Calculated properties

compound & space group & case & functional & result \\
\hline
BaLa2Co & R-3m & (11-20) surface, 4.0 Å film & DFT-r2SCAN & work function 2.2 eV \\
AlB$_{2}$ (aluminum diboride) & P$\bar{3}$m1 & niobium substituting for aluminum (Nb$_{Al}$), 1 in 18 & DFT-HSE06 & average DOS within approximately ±0.4 eV of the Fermi level 0.095 states/eV per atom \\